DFT results

Q: What does r2SCAN+rVV10 give for monoclinic C15H10CdO6 (space group P2/c, #13)?
A: The mean atoms-in-molecules (AIM) charge on Cd is 1.42 e, the mean atoms-in-molecules (AIM) charge on H is 0.20 e, the mean atoms-in-molecules (AIM) charge on C is 0.27 e and the mean atoms-in-molecules (AIM) charge on O is -1.24 e.

Q: What does r2SCAN+U give for triclinic Cr2CuO6 (space group P-1, #2)?
A: The shear modulus is 36.7 GPa, the Young's modulus E is 90.1 GPa, the Poisson's ratio is 0.23, the ρ is 3.99 g/cm³, the hydrostatic bulk modulus is 44.4 GPa and the A_U is 2.6.

Task: estimate the r2SCAN meta-GGA result for monoclinic Ba2RbP5O15 (space group Pc, #7).
Answer: per-atom electron population of the occupied Rb(4p) states 6.0, normalized first moment of the occupied Rb 4p projected density of states about the VBM -7.86 eV, per-atom electron population of the occupied Ba(5p) states 5.9, normalized first moment of the occupied Ba 5p projected density of states about the VBM -9.76 eV, per-atom electron population of the occupied P(3p) states 1.2 and normalized first moment of the occupied P 3p projected density of states about the VBM -5.46 eV

Task: estimate the r2SCAN meta-GGA result for orthorhombic TcNpCa2N5 (space group Cmc21, #36).
Answer: conduction-band density-of-states effective mass 5.4 m₀, conduction-band effective DOS at 300 K 3.1e+20 per cm³, E(next same-spin CB) − E(lowest CB) 0.00 eV, hole effective mass 2.3 m₀, DOS effective mass m*_DOS (holes) 4.2 m₀ and N_v at 300 K 2.2e+20 per cm³

Q: What does r2SCAN meta-GGA give for Zr3NbRh2 (space group P4/mmm)?
A: The bare Drude plasma energy is 4.42 eV, the minimum Drude plasma frequency over polarization directions is 2.90 eV, the energy of the lowest plasmon mode is 11.25 eV, the plasmonic quality factor −ε_1/ε_2 at 633 nm is 0.37, the solar absorptivity of the opaque material is 36 % and the T_vis of a 10 nm film is 24 %.

Q: What does r2SCAN meta-GGA give for tetragonal Zn4AgSr2Si3 (space group P-4m2, #115)?
A: The imaginary part of the interband dielectric function at 3 eV is 18 and the imaginary part of the interband dielectric function at 5 eV is 6.6.

Task: estimate the r2SCAN meta-GGA result for monoclinic MgCe2Na3S6 (space group C2/m, #12).
Answer: formation enthalpy -1.87 eV atom⁻¹

Task: estimate the r2SCAN+rVV10 result for trigonal PuYRbCl6 (space group P-31c, #163).
Answer: size of the spin moment per plutonium atom with spin-orbit interaction included 5.19 μB and total spin magnetic moment with spin-orbit coupling 5.86 μB per formula unit

Task: estimate the r2SCAN meta-GGA result for tetragonal In6Rh4Y (space group I-42m, #121).
Answer: average Bader volume of Y 17.6 Å³, average Bader volume of Rh 21.3 Å³ and average Bader volume of In 21.9 Å³

Q: What does r2SCAN+U+rVV10 shifted to the HSE06 gap give for triclinic FeNaCsBr4 (space group P-1, #2)?
A: The refractive index at 589 nm for light polarized at 7° to b is 1.76, the n(589 nm) at 6° from the a axis is 1.77 and the refractive index (589 nm, nearly ⊥ ab plane) is 1.79.

Task: estimate the r2SCAN meta-GGA result for cubic InZnPdIr (space group F-43m, #216).
Answer: imaginary part of the interband dielectric function at 0.5 eV 42, imaginary part of the interband dielectric function at 0.75 eV 30, imaginary part of the interband dielectric function at 1 eV 18, imaginary part of the interband dielectric function at 1.25 eV 15, imaginary part of the interband dielectric function at 1.5 eV 14 and imaginary part of the interband dielectric function at 2 eV 15

Q: What does HSE06 hybrid DFT give for LiTl3Co2Cl8 (space group P-3m1)?
A: The theoretical direct band gap is 4.30 eV and the theoretical electronic band gap E_g with SOC included is 4.18 eV.

Q: What does r2SCAN meta-GGA give for orthorhombic BiTiZr (space group Cmcm, #63)?
A: The closest Ti–Bi contact distance is 2.91 Å and the closest Zr–Ti contact distance is 3.02 Å.

Q: What does r2SCAN with spin–orbit coupling give for CsAcZnO3 (space group P21/m)?
A: The spin splitting ΔE_VB is 0.00 meV, the k-linear spin-splitting coefficient of the valence band is 0.00 eV Å, the CB spin splitting is 0.00 meV and the spin-splitting coefficient α for conduction electrons is 0.00 eV Å.

Task: estimate the r2SCAN meta-GGA result for tetragonal PtLaGe3 (space group I4mm, #107) (remark: metallic, and in good metals electrons carry most of the heat).
Answer: electronic thermal conductivity from the Wiedemann–Franz law at 300 K 37 W/(m K), bulk-to-shear modulus ratio 2.45, v_l 4.23 km s⁻¹, shear sound velocity 2.18 km s⁻¹, v_m 2.44 km s⁻¹, Debye temperature T_D 266 K and amorphous limit of the lattice thermal conductivity 0.64 W/(m K)

Q: What does r2SCAN meta-GGA give for monoclinic Rh2Cm5O12 (space group C2/m, #12)?
A: The theoretical band gap is 0.00 eV.

Q: What does r2SCAN meta-GGA give for V3W2Si3 (space group Ibam)?
A: The shear modulus is 143 GPa, the Young's modulus E is 358 GPa, the Poisson's ratio is 0.25, the ρ is 9.38 g/cm³, the hydrostatic bulk modulus is 243 GPa and the A_U is 0.07.

Q: What does r2SCAN meta-GGA give for orthorhombic NiMo (space group Cmcm, #63)?
A: The mean atoms-in-molecules (AIM) charge on Mo is 0.42 e and the mean atoms-in-molecules (AIM) charge on Ni is -0.42 e.

Task: estimate the r2SCAN meta-GGA result for tetragonal GaY5Se4 (space group I4/m, #87).
Answer: imaginary part of the interband dielectric function at 3 eV 6.4 and imaginary part of the interband dielectric function at 5 eV 5.8

Task: estimate the r2SCAN+rVV10 result for monoclinic Cs2OHBr (space group P21/m, #11).
Answer: mean atoms-in-molecules (AIM) charge on Cs 0.83 e, mean atoms-in-molecules (AIM) charge on O -1.33 e, mean atoms-in-molecules (AIM) charge on H 0.49 e and mean atoms-in-molecules (AIM) charge on Br -0.83 e

Q: What does r2SCAN+rVV10 give for TlCu2PdCl8 (space group P-1)?
A: The m_e* at 16° from [110] is 6.5 m₀, the m_e* at 9° from [1−10] is 14 m₀ and the electron effective mass m_e* at 3° from the (001) normal is 45 m₀.

Q: What does HSE06 hybrid DFT give for Ac2(CN2)NCl (space group Cmmm)?
A: The theoretical direct band gap is 3.34 eV, the theoretical electronic band gap E_g with SOC included is 2.59 eV and the theoretical lowest direct bandgap including spin-orbit interaction is 3.32 eV.

Q: What does r2SCAN meta-GGA give for Y2AgSi (space group Amm2)?
A: The atomic volume is 23.8 Å³ per atom.

Q: What does HSE06 hybrid DFT give for Sr2GdRuO6 (space group I4/m)?
A: The theoretical direct band gap is 2.59 eV.